Calculations on Ru at the Al position in IrAl [#221] with DFT-PBEsol (remark: not checked against measurements) yield a ΔE_f relative to the most stable Ru site (Ir-rich limit set by E_f = 0 for a native defect) of 2.91 eV, a ΔE_f relative to the most stable Ru site (Al-rich limit set by E_f = 0 for a native defect) of 3.24 eV and a formation energy above that of the most favorable Ru site, for chemical potentials at the middle of their allowed range of 3.07 eV. With RPBE, we obtain for Ru on Al's site in Al3Ti [I4/mmm] (the 2b Al site, D022 structure) (remark: not checked against measurements) a ΔE_f relative to the most stable Ru site (Al-rich limit set by E_f = 0 for a native defect) of 2.91 eV, a ΔE_f relative to the most stable Ru site (Ti-rich limit set by E_f = 0 for a native defect) of 0.60 eV and a formation energy above that of the most favorable Ru site, for chemical potentials at the middle of their allowed range of 1.71 eV. Calculations on Ru at the Al position in niobium trialuminide [#139] (the 2b Al site, D022 structure) with RPBE (remark: not checked against measurements) yield a ΔE_f relative to the most stable Ru site (Al-rich limit set by E_f = 0 for a native defect) of 3.65 eV, a ΔE_f relative to the most stable Ru site (Nb-rich limit set by E_f = 0 for a native defect) of 0.60 eV and a formation energy above that of the most favorable Ru site, for chemical potentials at the middle of their allowed range of 1.74 eV. Calculations on Ru on Mo's site in Mo3Al [Pm-3n] with DFT-r2SCAN (remark: not checked against measurements) yield a ΔE_f relative to the most stable Ru site (Mo-rich limit set by E_f = 0 for a native defect) of 0.32 eV, a ΔE_f relative to the most stable Ru site (Al-rich limit set by E_f = 0 for a native defect) of 0.00 eV and a formation energy above that of the most favorable Ru site, for chemical potentials at the middle of their allowed range of 0.00 eV. Calculations on Ru at the Mo position in molybdenum disilicide [#139] with DFT-r2SCAN (remark: not checked against measurements) yield a ΔE_f relative to the most stable Ru site (Mo-rich limit set by E_f = 0 for a native defect) of 0.55 eV, a ΔE_f relative to the most stable Ru site (Si-rich limit set by E_f = 0 for a native defect) of 0.00 eV and a formation energy above that of the most favorable Ru site, for chemical potentials at the middle of their allowed range of 0.00 eV. With DFT-r2SCAN, we obtain for Ru at the Al position in nickel monoaluminide [#221] (remark: not checked against measurements) a ΔE_f relative to the most stable Ru site (Ni-rich limit set by E_f = 0 for a native defect) of 0.91 eV, a ΔE_f relative to the most stable Ru site (Al-rich limit set by E_f = 0 for a native defect) of 2.97 eV and a formation energy above that of the most favorable Ru site, for chemical potentials at the middle of their allowed range of 1.94 eV. With DFT-r2SCAN, we obtain for Ru at the Al position in CuAl [#12] (the 4i Al site whose nearest neighbor is Cu at 2.50 Å, cell with β = 125°) (remark: not checked against measurements) a ΔE_f relative to the most stable Ru site (Cu-rich limit set by E_f = 0 for a native defect) of 2.48 eV, a ΔE_f relative to the most stable Ru site (Al-rich limit set by E_f = 0 for a native defect) of 3.38 eV and a formation energy above that of the most favorable Ru site, for chemical potentials at the middle of their allowed range of 2.93 eV. With DFT-r2SCAN, we obtain for Ru at the Rh position in rhodium aluminide [#221] (remark: not checked against measurements) a ΔE_f relative to the most stable Ru site (Rh-rich limit set by E_f = 0 for a native defect) of 0.00 eV, a ΔE_f relative to the most stable Ru site (Al-rich limit set by E_f = 0 for a native defect) of 0.00 eV and a formation energy above that of the most favorable Ru site, for chemical potentials at the middle of their allowed range of 0.00 eV.